With DFT-r2SCAN, we obtain for Mn<sub>5</sub>Al<sub>2</sub>Si<sub>3</sub> (space group No. 99) a net moment of 0.4 μB/atom. With DFT-r2SCAN, we obtain for Cu2ZrO5 (space group P21/m) a net moment of 0.0 μB/atom. Calculations on Ba<sub>4</sub>Bi<sub>2</sub>O (space group No. 107) with r2SCAN+rVV10 yield a net moment of 0.0 μB/atom. Calculations on SrBeSi<sub>5</sub> (space group No. 36) with DFT-r2SCAN yield a net moment of 0.0 μB/atom. With r2SCAN+U, we obtain for CaMnSiO<sub>5</sub> (space group No. 15) a net moment of 0.0 μB/atom. Calculations on Cu<sub>2</sub>NiWS<sub>5</sub> (space group No. 164) with r2SCAN+rVV10 (remark: the magnetic order is undecided) yield a net moment of 0.1 μB/atom. Calculations on Ni<sub>6</sub>PtGa (space group No. 123) with DFT-PBEsol yield a net moment of 0.4 μB/atom. Calculations on AuVSe<sub>3</sub> (space group No. 2) with r2SCAN+rVV10 (remark: the magnetic order is undecided) yield a net moment of 0.2 μB/atom.